Computed values

When CsPbI2Br (Cmc21, #36) is calculated with r²SCAN, the Debye characteristic temperature from elastic data is 109.2 K. We ran HSE on Mg4SiGeO8 (P3m1) and found that its Debye characteristic temperature from elastic data is 640.7 K. When GaAl5P3Sb3 (Pmm2) is calculated with GGA-PBEsol, the Debye characteristic temperature from elastic data is 354.3 K. When MgCuInTe3 (Cm, #8) is calculated with GGA-PBEsol, the Debye characteristic temperature from elastic data is 189.2 K and the direction-averaged hole mass m_h (harmonic mean) is 0.203 m_e. When Cd2SnGePSb3 (P1) is calculated with r²SCAN, the Debye characteristic temperature from elastic data is 219.6 K. When TiV5 (Cmmm, #65) is calculated with GGA-PBEsol, the Debye characteristic temperature from elastic data is 328.9 K. We ran GGA-PBEsol on Mg2RhNiSb2 (Ibam, #72) and found that its Debye characteristic temperature from elastic data is 269.7 K. We ran vdW-DF3-opt1 on Ba4Sr2AlGaO2 (I4/mmm, #139) and found that its Debye characteristic temperature from elastic data is 233.0 K. When TaNi5 (P2/m, #10) is calculated with r²SCAN, the Debye characteristic temperature from elastic data is 434.1 K. When Ag2Ga2TeSe3 (P1) is calculated with PET-OMat-S (machine-learned potential), the Debye characteristic temperature from elastic data is 165.4 K. We ran GGA-PBEsol on ordered Sr0.8Ca0.2S (I4/mmm, #139) and found that its Debye characteristic temperature from elastic data is 353.6 K. We ran GGA-PBEsol on Ru2Rh3Pt2 (C2/m, #12) and found that its Debye characteristic temperature from elastic data is 463.8 K. We ran GGA-PBEsol on Sr2FeRuO6 (Fm-3m, #225) (remark: doubtful) and found that its Debye characteristic temperature from elastic data is 536.0 K. When BaCu4P2 (C2/m, #12) is calculated with GGA-PBEsol, the Debye characteristic temperature from elastic data is 307.1 K. When Hf3Ti2C5 (Immm) is calculated with GGA-PBEsol, the Debye characteristic temperature from elastic data is 624.7 K. We ran r²SCAN+D3(BJ) on ordered K0.25Na0.75H (Pm-3m, #221) and found that its Debye characteristic temperature from elastic data is 459.1 K.